DFT results

PBEsol gives Cu3TaS2Te2 (Cmm2, no. 35) (remark: without LO-TO splitting) an ω_max(Γ) of 403 cm^-1.
r2SCAN gives Cs3RbPd2Te4 (C2, no. 5) (at p = 1 GPa) an atomic volume of 36.7 Å³/atom.
PBEsol+D3(BJ) predicts that AgBi3O6 (P2/m) has an atomic volume of 14.5 Å³/atom.
PBEsol gives Hg5S2Se2Te (I-4m2) a polycrystalline shear modulus in the Voigt-Reuss-Hill approximation of 14.32 GPa, an E_Hill of 39.39 GPa, a stiffness matrix element C11 of 78.90 GPa, a stiffness matrix element C12 of 33.34 GPa, a stiffness matrix element C13 of 46.83 GPa and a stiffness matrix element C33 of 60.32 GPa.
LDA predicts that Ruddlesden–Popper Sr3Ti2O7 (I4/mmm) (-0.8% biaxial strain in the (001) plane) has a calculated min. direct gap of 2.117 eV.
PET-OMat-S (machine-learned potential) predicts that InAl2PAs2 (I-4m2) has a stiffness matrix element C44 of 45.10 GPa, a Poisson's ratio ν_H in the Hill approximation of 0.270, an estimated Vickers hardness (empirical correlation) of 5.285 GPa, a longitudinal sound velocity v_l (polycrystalline) of 5.290 km s⁻¹, a polycrystalline shear wave velocity of 2.969 km s⁻¹ and a Debye temperature derived from elastic moduli of 339.3 K.
HISS gives CsRbSn2O3 (R-3m, no. 166) an atomic volume of 24.7 Å³/atom.
r2SCAN gives LaYO2 (R-3m) (at 3 GPa) (remark: without LO-TO splitting) an ω_max(Γ) of 584 cm^-1.